Calculations on the (100) surface plane of PtPd<sub>2</sub>Ge<sub>2</sub> (#36) (3.8 Å film) with PBEsol+DMFT yield a largest lasting moment of a d shell in the paramagnet of 0.022 μB, a largest instantaneous moment of a d shell of 0.710 μB and a mass enhancement of the quasiparticles of 1.013. Calculations on a Hf dopant on a Fe site in CuAl2-type FeGe<sub>2</sub> (1 in 8) with PBEsol+DMFT yield a largest lasting moment of a d shell in the paramagnet of 1.259 μB and a largest instantaneous moment of a d shell of 2.025 μB.